[r2SCAN] ZnMgLi₂N₂ (space group R3m, rhombohedral), under +4.5% shear between [112̄0] and [11̄00]: lowest q = 0 optical phonon frequency ν_opt (minus sign if imaginary) = 197.0 cm-1, one-third of the trace of the high-frequency dielectric tensor = 5.329, directionally averaged long-wavelength refractive index = 2.308
[r2SCAN] TaHf₂C₃ (space group P3̄m1, trigonal): lowest q = 0 optical phonon frequency ν_opt (minus sign if imaginary) = 99.57 cm-1